BiSbTe3, neutral tellurium antisite on the bismuth site in a sheet, 20 atoms per supercell, pure elements as reference
functional: PBEsol
formation enthalpy: 1.13 eV

In5P3AsSb in Cm, neutral As-on-P antisite (site 2 of 3), 30-atom cell, from the pure elements
functional: optB88-vdW
remark: doubtful: it includes the strain energy of another functional's geometry
formation enthalpy: -0.06 eV

LaYH6O6 in P-6, hexagonal, neutral hydrogen vacancy (site 2 of 2), 28 atoms per supercell, pure elements as reference
functional: PBEsol
formation enthalpy: 2.92 eV

GeSi3O8 in P2/m, monoclinic, neutral germanium vacancy, 48 atoms per supercell, pure elements as reference
functional: LDA
remark: doubtful: it includes the strain energy of another functional's geometry
formation enthalpy: 11.42 eV

cubic ScN, neutral scandium vacancy, supercell of 32 atoms, under scandium-rich conditions
functional: PBE
formation enthalpy: 9.15 eV

ZrTiGe2O8 in Immm, orthorhombic, neutral zirconium vacancy, 48 atoms per supercell, pure elements as reference
functional: r2SCAN
remark: doubtful
formation enthalpy: 16.69 eV

IrPtNiAl3 in P4mm, neutral Ni-on-Al antisite (next to 5 Al, 4 Ni and 4 Pt), 24-atom cell, from the pure elements
functional: PET-OMat-S (machine-learned potential)
formation enthalpy: 0.95 eV

WMo3S7Se in P3m1, trigonal, neutral molybdenum antisite on the tungsten site, 48 atoms per supercell, pure elements as reference
functional: r2SCAN+D3(BJ)-ATM
remark: doubtful: it includes the strain energy of another functional's geometry
formation enthalpy: -0.22 eV

In3Ga2P3As2 in Cm, monoclinic, neutral arsenic vacancy (next to 1 Ga and 3 In), 30 atoms per supercell, pure elements as reference
functional: r2SCAN+rVV10
remark: doubtful: it includes the strain energy of another functional's geometry
formation enthalpy: 2.47 eV

Fe2Ni in I4/mmm, tetragonal, neutral nickel vacancy, biaxially strained by -0.5% in the (001) plane, supercell of 27 atoms, iron-rich
functional: LDA
formation enthalpy: 2.26 eV

Cu6Hg3As4S12 in R3, rhombohedral, neutral mercury antisite on the arsenic site (site 2 of 2), 25 atoms per supercell, pure elements as reference
functional: r2SCAN
remark: doubtful: it includes the strain energy of another functional's geometry
formation enthalpy: 1.09 eV

GeBiSbTe4 in R3m, rhombohedral, neutral tellurium antisite on the antimony site, 28 atoms per supercell, pure elements as reference
functional: PET-OMAD-S (machine-learned potential)
remark: doubtful: it includes the strain energy of another functional's geometry
formation enthalpy: 0.67 eV

AgInSe2 in P4/nmm, tetragonal, neutral indium antisite on the silver site, 32 atoms per supercell, pure elements as reference
functional: PET-MAD-S 1.6 (machine-learned potential)
formation enthalpy: -0.95 eV

Al3B5N8 in Cm, monoclinic, neutral boron antisite on the aluminum site (site 2 of 3), 32 atoms per supercell, pure elements as reference
functional: PBEsol
formation enthalpy: -0.27 eV

Y2Pt2SiTe in R3m, rhombohedral, neutral yttrium vacancy (10-fold site), 24 atoms per supercell, pure elements as reference
functional: PBEsol
formation enthalpy: 3.61 eV

SnGe3Si2N8 in Pm, neutral N vacancy (site 2 of 8), 28-atom cell, from the pure elements
functional: PBEsol
formation enthalpy: 2.10 eV